First-principles data

Ge₃Pb₂SeTe₄ (#44) by GW (G0W0 from r2SCAN) => calculated smallest direct gap 0.805 eV
BaNiPdSi (#160) by r²SCAN => density of states within about 0.2 eV of the Fermi level 0.620 states/eV per atom, mean Fermi velocity 5.187 10⁵ m/s, Drude plasma energy (mean over directions) 5.446 eV, Drude plasma energy (in the basal plane) 6.537 eV, Drude plasma energy (along c) 1.879 eV, resistivity times mean free path, ρλ (mean over directions) 11.31 10⁻¹⁶ Ω m²
CuNiSiSr (#187) by PET-OMat-S (machine-learned potential) => volume 19.2 Å³ per atom
NaNbO3 (R3m) by r²SCAN => lattice constant a 5.586 Å, lattice constant c 6.913 Å, density 4.371 g/cm³, mean distance to the nearest neighbour 2.011 Å, mean distance from Na to its 12 nearest neighbours 2.817 Å [measured: NaNbO3 (orthorhombic, Pbcm): density 4.55 g/cm³]
C₂SiTi (#115) by TASK => hole mass (harmonic mean over directions) 1.462 m_e
Ag3Al (P-6m2) by r²SCAN => elastic constant C13 76.92 GPa, elastic constant C33 178.3 GPa, elastic constant C44 33.33 GPa, Poisson's ratio (Hill average) 0.343, longitudinal speed of sound in a polycrystal 4.234 km/s, transverse speed of sound in a polycrystal 2.070 km/s
BaCaIn2AsP (C2/m) by r²SCAN => volume 28.7 Å³ per atom
AsB₂P (#115) by PBEsol => bulk modulus 155 GPa